First-principles data

Formula & Space group & Case & Method & Remark & Result \\
\hline
Hf3Nb3CoSb2 & P-62m & - & MACE-MPA-0 (machine-learned potential) & - & C44 76.14 GPa; highest Gamma-point phonon wavenumber of the calculated cell 186.5 1/cm; Poisson's ratio from the Hill-averaged bulk and shear moduli 0.350; polycrystalline P-wave velocity 4.736 km s⁻¹; aggregate shear-wave velocity V_S 2.272 km s⁻¹; θ_D^el 283.5 K \\
Hf4Zr3N7 & C2/m, monoclinic & neutral vacant zirconium site (Va_Zr) (site 1 of 2), 42-atom cell, from the pure elements & PET-OMAD-S (machine-learned potential) & - & formation enthalpy 2.9 eV \\
Be2Nd2SiO7 & P-421m, tetragonal & (100) slab, 3.7 Å film & GGA-PBEsol & - & surface formation energy 1.2 J/m^2 \\
BaCa2MgSnSiO8 & P3, trigonal & - & optPBE-vdW & - & theoretical energy gap 3.1 eV \\
LaCoPdSb2 & P4/nmm & - & MACE-MPA-0 (machine-learned potential) & - & Voigt–Reuss–Hill shear modulus 28.80 GPa; aggregate Young's modulus Y (VRH) 78.05 GPa; C11 130.4 GPa; C12 61.92 GPa; C13 74.56 GPa; C33 127.0 GPa \\
Na2InGaSe4 & I-4, tetragonal & (100) slab, 16.8 Å film & PBEsol+D3(BJ) & - & ionization potential (IP) 5.5 eV \\
RhPoAt & C2/m & sheet, 2 layers & r2SCAN+D3(BJ) & - & cleaving energy 0.4 J/m^2 \\
LaCr4Al8 & C2/m, monoclinic & cadmium replacing aluminum (Cd_Al) (14-fold site), 1 in 16 & LDA & doubtful & density of states within about 0.4 eV of the Fermi energy 0.836 states/eV per atom; spin polarization near the Fermi level -0.40 %; net spin magnetic moment per cell 0.437 μB; highest spin magnetic moment among all atomic sites 0.906 μB \\